First-principles data

crystal & case & theory & mean d_Si-O to the surface prior to the kick [Å] & pre-kick Si-C bond length in the group [Å] & average intra-group C-H bond length before the kick [Å] & net Bader (AIM) charge on the group in the pre-recoil state [e] & initial Bader charge of the Si recoil atom [e] & mean Bader charge ⟨q_O⟩ of its bonding partners before the recoil [e] \\
\hline
α-cristobalite SiO2(101) with 4.9 Si-CH3 per nm² & recoil ejection of Si(CH3) from the surface, kick along the outward normal to the group Si(CH3) as a whole, which has 3 Si-O bonds to the surface and whose Si lies 2.42 Å below the highest atom, 1.63 nm² cell at 0 K & r2SCAN & 1.62 & 1.84 & 1.09 & 2.44 & 3.12 & -1.62 \\